Calculated properties

crystal & symmetry & system & method & remark & result \\
\hline
AlGaO$_3$ & Cm, #8 & Va$_{\mathrm{Al}}^{0}$ center (6-fold site), supercell of 30 atoms & WC & - & total spin magnetic moment of the cell 3 Bohr magnetons; largest local magnetic moment (spin contribution) 0.549 Bohr magnetons \\
YGaAl4N6 & Cm & neutral N interstitial, 36-atom cell & DFT-PBE & - & total spin magnetic moment of the cell 1 Bohr magnetons; largest local magnetic moment (spin contribution) 0.609 Bohr magnetons \\
NbO$_8$TaY$_2$ & C2, #5 & H$_{\mathrm{i}}^{0}$ center, supercell of 24 atoms & AM05 & - & total spin magnetic moment of the cell 1 Bohr magnetons; largest local magnetic moment (spin contribution) 0.331 Bohr magnetons \\
Cd$_2$MgTe$_3$ & P3m1, #156 & Sb$_{\mathrm{Te}}$ center (next to 4 Cd), on 1 of 12 sublattice sites & DFT-HSE06 & doubtful: a missing or small moment may come from starting with too little spin, or none & total spin magnetic moment of the cell 0.000 Bohr magnetons; largest local magnetic moment (spin contribution) 0.000 Bohr magnetons \\
C$_2$CoFeO$_6$ & R-3, #148 & Ga$_{\mathrm{Co}}$ center, on 1 of 4 sublattice sites & DFT (LDA) & - & total spin magnetic moment of the cell 24 Bohr magnetons; largest local magnetic moment (spin contribution) 3.538 Bohr magnetons \\
AlGaP$_2$ & P3m1, #156 & Va$_{\mathrm{Ga}}^{0}$ center, supercell of 36 atoms & DFT-r2SCAN & doubtful: the moment doesn't fit the electron count, so bands are partly filled on this k-mesh & total spin magnetic moment of the cell 1.222 Bohr magnetons; largest local magnetic moment (spin contribution) 0.241 Bohr magnetons \\
B1 FRb & - & O$_{\mathrm{F}}$ center, on 1 of 16 sublattice sites & DFT-PBE & - & total spin magnetic moment of the cell 1 Bohr magnetons; largest local magnetic moment (spin contribution) 0.902 Bohr magnetons \\
Li2TaNbO6 & R3 & Pd substituting for Li (site 1 of 2), 1 in 8 & PW91 & - & total spin magnetic moment of the cell 1 Bohr magnetons; largest local magnetic moment (spin contribution) 0.719 Bohr magnetons \\
Ga2SeS & R3m & Cd substituting for Ga (next to 1 Ga and 3 S), 12.5% Cd & DFT (LDA) & doubtful & total spin magnetic moment of the cell 0.000 Bohr magnetons; largest local magnetic moment (spin contribution) 0.000 Bohr magnetons \\
GaAl3O6 & R3 & Pb substituting for Al (site 2 of 3), 1 in 12 & r2SCAN+rVV10 & - & total spin magnetic moment of the cell 1 Bohr magnetons; largest local magnetic moment (spin contribution) 0.248 Bohr magnetons \\
Li$_8$OS$_3$ & Pm-3m, #221 & P$_{\mathrm{O}}$ center, on 1 of 4 sublattice sites & DFT-r2SCAN & - & total spin magnetic moment of the cell 1 Bohr magnetons; largest local magnetic moment (spin contribution) 0.303 Bohr magnetons \\
SSeZn$_2$ & R3m, #160 & Bi$_{\mathrm{Se}}$ center, 14.3% Bi doping & vdW-DF2 & doubtful: the moment doesn't fit the electron count, so bands are partly filled on this k-mesh & total spin magnetic moment of the cell 0.757 Bohr magnetons; largest local magnetic moment (spin contribution) 0.277 Bohr magnetons \\
GeHf$_2$O$_8$Si & I-4m2, #119 & Ta$_{\mathrm{Ge}}$ center, on 1 of 4 sublattice sites & DFT-PBE & - & total spin magnetic moment of the cell 1 Bohr magnetons; largest local magnetic moment (spin contribution) 0.584 Bohr magnetons \\
AsMn$_2$PS$_6$ & - & Va$_{\mathrm{S}}^{0}$ center (next to 1 P) in a sheet, supercell of 30 atoms & DFT-PBE & - & total spin magnetic moment of the cell 16 Bohr magnetons; largest local magnetic moment (spin contribution) 3.278 Bohr magnetons \\
Al$_2$GaLi$_3$O$_6$ & C2/m, #12 & Cd$_{\mathrm{Al}}$ center, on 1 of 6 sublattice sites & DFT-PBEsol & - & total spin magnetic moment of the cell 1 Bohr magnetons; largest local magnetic moment (spin contribution) 0.119 Bohr magnetons \\
CaFH & F-43m, #216 & Y$_{\mathrm{Ca}}$ center, on 1 of 8 sublattice sites & DFT-PBEsol & - & total spin magnetic moment of the cell 0.999 Bohr magnetons; largest local magnetic moment (spin contribution) 0.321 Bohr magnetons \\
GeN$_8$Si$_5$ & Pm, #6 & C$_{\mathrm{N}}$ center (site 5 of 8), on 1 of 16 sublattice sites & DFT-PBEsol & - & total spin magnetic moment of the cell 0.999 Bohr magnetons; largest local magnetic moment (spin contribution) 0.341 Bohr magnetons \\
Hf$_3$S$_4$Se$_2$ & - & Br$_{\mathrm{S}}$ center (site 3 of 4) in a sheet, on 1 of 12 sublattice sites & DFT-PBE & doubtful & total spin magnetic moment of the cell 0.285 Bohr magnetons; largest local magnetic moment (spin contribution) 0.019 Bohr magnetons \\
Ru2FeSi & Fm-3m & Au substituting for Ru, 1 in 16 & DFT-PBE & doubtful & total spin magnetic moment of the cell 33.05 Bohr magnetons \\
Ge$_2$N$_4$Si & I-42d, #122 & N$_{\mathrm{i}}^{0}$ center, supercell of 28 atoms & DFT-PBEsol & - & total spin magnetic moment of the cell 1 Bohr magnetons; largest local magnetic moment (spin contribution) 0.300 Bohr magnetons \\
chalcopyrite As$_2$MgSi & I-42d, #122 & Ge$_{\mathrm{As}}$ center, on 1 of 16 sublattice sites & TPSS & - & total spin magnetic moment of the cell 1.001 Bohr magnetons; largest local magnetic moment (spin contribution) 0.276 Bohr magnetons \\
cubic O$_3$W & - & Va$_{\mathrm{O}}^{0}$ center, supercell of 32 atoms & DFT-r2SCAN & doubtful: the moment doesn't fit the electron count, so bands are partly filled on this k-mesh & total spin magnetic moment of the cell 0.665 Bohr magnetons; largest local magnetic moment (spin contribution) 0.147 Bohr magnetons \\
chalcopyrite AgGaS2 & I-42d & Zn substituting for Ga, 1 in 8 & PBE+D3 & doubtful: the moment doesn't fit the electron count, so bands are partly filled on this k-mesh & total spin magnetic moment of the cell 0.753 Bohr magnetons; largest local magnetic moment (spin contribution) 0.044 Bohr magnetons \\
MgMnSeTe & Pm, #6 & Ga$_{\mathrm{Mn}}$ center, on 1 of 8 sublattice sites & DFT-PBEsol & doubtful: the moment doesn't fit the electron count, so bands are partly filled on this k-mesh & total spin magnetic moment of the cell 5.168 Bohr magnetons; largest local magnetic moment (spin contribution) 4.162 Bohr magnetons \\